Calculated properties

Compound & Space group & Case & Theory & Remark & Result \\
\hline
atomic O adlayer on Pt(111) & - & 1.29 nm² of surface per periodic cell & harmonic free energies on RPBE//rev-vdW-DF2 & rough, and ignores reactions & equilibrium adsorbate coverage at 200 °C, p(O$_2$) = 10 Pa 2.3 per nm²; equilibrium adsorbate coverage at 300 °C, p(O$_2$) = 10 Pa 2.3 per nm²; equilibrium adsorbate coverage at 400 °C, p(O$_2$) = 10 Pa 0.0 per nm² \\
amorphous In-Ga-Zn-O (In:Ga:Zn = 1:1:2) & - & Zn atom (neighbours O at 1.90, 1.98, 1.98 and 1.99 Å; nearest metal In at 3.01 Å; 2.33 Å from the defect) at interstitial H (charge +1; as a hydroxyl; nearest metals Zn at 2.3 Å, In at 2.6 Å, In at 2.8 Å, Ga at 2.8 Å and Zn at 3.3 Å) & HSE06 ΔSCF on r²SCAN geometries & not checked against measurements; a learned potential made the glass; without the cell's charged background, about 0.2 eV higher per unit of positive charge & E$_B$(Zn 2p) − ⟨E$_B$(Zn 2p, defect-free film)⟩ 0.51 eV \\
CH$_3$CH$_2$C(O)CHCCHCH on Ir(211) & - & - & optB88-vdW//rev-vdW-DF2 & the same calculation in rev-vdW-DF2 missed its lab check & E$_f$ [CH$_4$(g)/H$_2$O(g)/H$_2$(g) reference] 5.12 eV \\
LiCaSi$_2$ & Pnma & geometry optimized at the r²SCAN level, axis convention b < a < c & r2SCAN & - & G/A (ballistic) across (111) 0.349 ×10¹⁵ S/m² \\
BCl$_3$ adsorbed at the fluorinated ($\bar{1}$11) face of monoclinic HfO$_2$, 18.3 F per square nanometre & - & undissociated, 0.76 molecules/nm² & ωB97M-V//r²SCAN+rVV10 & not checked against measurements; the surface is metastable, as it has a lower form & ΔE$_{ads}$ (negative means binding) -0.48 eV \\
gas-phase dissociative ionization e⁻ + nBuSH → CH2CH2SH + C2H5⁺ + 2 e⁻ & - & parent molecule: 1-butanethiol & ωB97M-V//ωB97X-D3(BJ) & not checked against measurements & reaction threshold energy from thermochemistry at 0 K 11.68 eV \\
bare Ru(0001) & - & reaction [C6H13S]* + Ru(tmm)(CO)3 → [C6H13S]Ru(tmm)(CO)2* + CO (Ru(tmm)(CO)3 = tricarbonyl(trimethylenemethane)ruthenium) at a full inhibitor layer of hexanethiol (bound by HexSH → C6H13S* + ½ H2; 5.7 per nm²), less one molecule per cell,, 1.57 nm² cell & r²SCAN+rVV10 & not checked against measurements; from a constrained structure, not a true saddle & transition-state energy relative to the separated reactants 1.88 eV; activation barrier from the adsorbed state 2.46 eV \\
ZnO (zinc(II) oxide) & - & H interstitial next to a N atom occupying an O lattice site, +1 charge state, S = 1/2, symmetry close to Cs & DD-PBE0 on HSE06 geometries & - & spin population summed over all H atoms 0.05 electrons; spin population summed over all N atoms 0.71 electrons; spin population summed over all O atoms 0.17 electrons; spin population summed over all Zn atoms 0.07 electrons \\
Rh(CH2CHCHCH2)Cp adsorbed on Rh(211) & - & - & RPBE//rev-vdW-DF2 & the same calculation in rev-vdW-DF2 missed its lab check on binding energies & adsorption free energy in the harmonic approximation at 200 °C and 10 Pa 0.01 eV; adsorption free energy in the harmonic approximation at 300 °C and 10 Pa 0.30 eV; adsorption free energy in the harmonic approximation at 400 °C and 10 Pa 0.57 eV \\
a shorted capacitor of polar (Pca21) Hf0.5Zr0.5O2 (001) between W(110) electrodes & - & 8 cation planes thick, ordered alloy, bcc W strained to fit the film, abrupt single-domain model, polarization counted from cubic fluorite, with Ta in place of all the outermost cations and 1/2 O added for each outermost cation at its top interface, polarized away from the top interface, planes counted from the interface that the polarization points away from & r²SCAN+rVV10 & not checked against measurements & cation–anion polar displacement along the film normal in cation plane 1 -0.09 Å; cation–anion polar displacement along the film normal in cation plane 2 0.26 Å; cation–anion polar displacement along the film normal in cation plane 3 0.28 Å; cation–anion polar displacement along the film normal in cation plane 4 0.29 Å; cation–anion polar displacement along the film normal in cation plane 5 0.29 Å; cation–anion polar displacement along the film normal in cation plane 6 0.30 Å \\
clean (100) surface of TiN & - & inhibitor layer of pivalic acid (bound by tBuCOOH → C5H9O2* + ½ H2), cell footprint 1.78 nm² & RPBE//r²SCAN+rVV10 & r2SCAN+rVV10 missed its lab check on layers' densities and losses; its electronic state is in doubt & incremental reaction energy per molecule from 0 to 0.6 molecules per nm² -1.48 eV; incremental reaction energy per molecule from 0.6 to 1.1 molecules per nm² -1.40 eV; incremental reaction energy per molecule from 1.1 to 1.7 molecules per nm² -1.16 eV; incremental reaction energy per molecule from 1.7 to 2.2 molecules per nm² -1.42 eV; incremental reaction energy per molecule from 2.2 to 2.8 molecules per nm² -1.23 eV; incremental reaction energy per molecule from 2.8 to 3.4 molecules per nm² 0.70 eV \\
3C polytype of SiC (F-43m) in which gallium substitutes for 1.56% of the silicon atoms (7.6×10²⁰ dopants per cm³) & - & neutral dopants on a regular lattice, r2SCAN cell of the dopant-free crystal, SOC off & LAK on r²SCAN geometries & the same calculation in HSE06 missed its lab check & rigid-band m*$_{opt}$ of the dopant-free host at matched hole concentration 0.692 mₑ; unscreened free-carrier plasma energy from rigid emptying of the undoped host's valence bands to the same hole concentration 1.23 eV \\
bare Cu(111) slab & - & reaction HCOOH → O2CH* + H* (by O-H scission), cell footprint 0.88 nm² & RPBE//r²SCAN+rVV10 & r2SCAN+rVV10 missed its lab check on barriers & activation barrier from the adsorbed state 0.75 eV; transition-state energy relative to the separated reactants 0.90 eV \\
addition reaction WO$_2$Cl$_2$ + NH$_3$ → W(NH$_2$O)(OH)Cl$_2$ in the gas phase & - & - & PW6B95-D3(BJ)//ωB97X-D3(BJ) & not checked against measurements; DFT didn't confirm the whole path; part of the path wasn't followed, so the barrier may be higher; strong spin-orbit coupling is left out & relative enthalpy ΔH of the singlet TS in step 2 of 2 at 298 K (separated reactants as zero) 380.5 kJ mol⁻¹ \\
InGaZnO4 & P2/m & S on O's site, Ga and Zn ordered in rows, charge +3, spin 1/2, on the O site with 3 In and 1 Zn at a mean 2.12 Å, about C1 symmetry, nucleus: Zn with 3 O at 1.85 to 1.99 Å and 1 S at 2.37 Å, 2.37 Å from the atom with the most spin & HSE06 & this charge is never the stable one & site spin magnetisation (Voronoi-cell integration) 0.035 electrons; l = 1 component of the spin population in the atom's PAW sphere 0.006 electrons; d-orbital spin population in the atom's PAW sphere 0.016 electrons \\
amorphous Si4O5N2 & - & one NH3 molecule & transition-state theory on PBE0-D3(BJ) on r²SCAN+rVV10 geometries & not checked against measurements; a learned potential made the glass; may hold only below about 10^-3 Pa; uncertain by an order of magnitude or more; a real film may be far more permeable; in some cells a lower path may be missing, or one of the path's saddles is unconfirmed, so the barrier may be too low & lg P at 25 °C (permeability P in mol/(m·s·Pa), dilute permeant, median over 5 cells) -33.9 \\
zircon-type hafnium orthosilicate & - & Si monovacancy, charge -2, spin 1, about C2 symmetry, nucleus: O with 2 Hf at 1.93 to 1.98 Å, 2.58 Å from the atom with the most spin, mean of 2 alike & r²SCAN on HSE06 geometries & this charge is never the stable one & C$_Q$(¹⁷O) 1.52 MHz; site spin magnetisation (Voronoi-cell integration) 0.053 electrons \\
an isolated pair of neutral H and Mo atoms & - & lowest electronic state found, the interaction energy over the bare nuclei's repulsion & scalar-relativistic r²SCAN & not checked against measurements & screening function Φ(R = 0.05 Å) 0.662; screening function Φ(R = 0.07 Å) 0.580; screening function Φ(R = 0.1 Å) 0.485; screening function Φ(R = 0.125 Å) 0.421; screening function Φ(R = 0.15 Å) 0.367; screening function Φ(R = 0.2 Å) 0.285 \\
Br-loss channel forming WBr2⁻ in DEA to gaseous WBr3 & - & - & PBE0-D3(BJ)//ωB97X-D3(BJ) & not checked against measurements; a ground state's spin is unsure & reaction threshold energy from thermochemistry at 0 K 1.76 eV \\
β-ZrF$_4$(100) slab & - & reaction Zr(CH3)2* + F* + CH4(g) → Zr(CH3)3* + HF(g) at a top Zr atom (originally bonded to 6 F), simulation cell with a 1.54 nm² cross-section parallel to the surface & ωB97M-V//r²SCAN+rVV10 & not checked against measurements & reaction energy of the ligand's uptake 3.06 eV \\
polar orthorhombic (Pca21) ZrO2 with Y on 6.25% of the cation sites, Ti on 3.12% of the cation sites and compensating vacancies on 1.56% of the O sites & - & stress-free, one quasi-random Zr29Y2TiO63 cell & r²SCAN+rVV10 & - & CN_eff(Y) 6.8; average bond length of Y 2.272 Å; CN_eff(Zr) 6.7; average bond length of Zr 2.144 Å; CN_eff(Ti) 5.6; average bond length of Ti 1.987 Å \\
rutile TiO2 with 1 Al for Ti and 1 interstitial H in 8 formula units & - & lowest arrangement found, (110) film at -2% biaxial strain, space group P1, the ideal rutile cell's axes a ≤ b & r²SCAN+rVV10 & not checked against measurements; undoped rutile TiO2 comes out much too soft; includes local shifts around the defects & average Ti polar off-centering along a 0.051 Å; average polar displacement of Ti along b 0.039 Å; average polar displacement of Ti along c 0.044 Å \\
InCl$_2$(OH$_2$) + Cl⁺ + 2e⁻ channel in the electron ionization of gas-phase InCl$_3$(OH$_2$) & - & - & PBE0-D3(BJ)//ωB97X-D3(BJ) & not checked against measurements & reaction threshold energy from thermochemistry at 0 K 16.74 eV \\
free-standing (011) slab of polar orthorhombic (Pca21) ZrO$_2$ with 8 cation layers & - & polar axis along c, 1 H$_2$O adsorbed on each surface and 1 H⁺ transferred from the positive to the negative surface per 38 Å² cell & r²SCAN+rVV10 & not checked against measurements & relative polar displacement (film center/bulk, along P$_{bulk}$) 107 %; absolute in-plane polar displacement of the cations with respect to the anions at mid-film 0.218 Å; polar shift of the cation sublattice against the anion sublattice at the slab center, toward the positive face 0.220 Å \\
neutral Ti atom interacting with a second neutral Ti atom in vacuum & - & lowest state found, E(AB) − E(A) − E(B) & scalar-relativistic LDA & not checked against measurements & interatomic potential at 1.8 Å -4.403 eV \\
C49 TiSi2 & Cmcm & r2SCAN structure, axes a < c < b & HSE06 + Boltzmann transport with a constant relaxation time & the same calculation in r2SCAN missed its lab check on Hall coefficients for a constant mean free path; a component's sign depends on the scattering that is assumed; so anisotropic that a polycrystal's value can lie far from the mean & weak-field ordinary Hall coefficient at 295 K with the magnetic field along the a axis -14.1 ×10⁻¹⁰ m³/C; ordinary R$_H$ (B ∥ b, B → 0, 295 K) -1.88 ×10⁻¹⁰ m³/C; low-field ordinary R$_H$ (295 K, H ∥ c) -3.88 ×10⁻¹⁰ m³/C; 295 K ordinary Hall coeff. (low field, avg. over directions, − for electrons, + for holes) -6.63 ×10⁻¹⁰ m³/C \\
SiO$_2$-covered 4H-SiC(11$\bar{2}$0) & - & O atom (bonded to 1 C at 1.47 Å and 1 Si at 1.65 Å with an angle of 117°; 0.6 Å into the amorphous SiO2 from the interface) in a stack & HSE06 ΔSCF & atoms' shifts narrowly missed their lab check; one small model of the interface & core-level shift (CLS) of O 1s from its mean binding energy at interior sites of the amorphous SiO$_2$ -0.80 eV \\
AlAs (aluminum arsenide) & - & Fe atom occupying an Al lattice site & r2SCAN & - & Q$_{Bader}$(Fe), q = 0 0.88 e; Q$_{Bader}$(Fe), q = -1 0.76 e \\
dissociation of adsorbed CH$_2$CHCHC into adsorbed CHCHCHC and H on the Al/Ni-terminated NiAl(110) surface & - & - & r²SCAN+rVV10//rev-vdW-DF2 & the same calculation in rev-vdW-DF2 missed its lab check & activation energy from the adsorbed reactant 0.44 eV \\
amorphous In-Ga-Zn oxide (In:Ga:Zn = 3:1:2) & - & Zn atom (bonded to 4 O at 1.94 to 2.02 Å), defect-free, quenched sample 5 & LAK on r²SCAN geometries & such values missed their lab check; a learned potential made the glass & QCC C_Q for Zn-67 24.6 MHz \\
SiCl$_2$F adsorbed on the Si-terminated (10$\bar{1}$1) surface of hexagonal MoSi$_2$ & - & - & RPBE//rev-vdW-DF2 & the same calculation in rev-vdW-DF2 missed its lab check & formation energy relative to HF(g), SiH$_4$(g), HCl(g) and H$_2$(g) -2.42 eV \\
calcium-doped ZrO$_2$, antipolar orthorhombic phase (Pbca), 3.12% of cation sites doped, 1.56% of oxygen sites vacant as compensation & - & -3% biaxial strain relative to the polar phase's (001) plane, lowest-energy orientation for this phase, one Zr$_{31}$CaO$_{63}$ SQS cell & LDA & not checked against measurements & minimum pseudocubic lattice parameter 4.869 Å; intermediate pseudo-cubic cell parameter 5.058 Å; long-axis lattice parameter of the pseudocubic cell 5.266 Å \\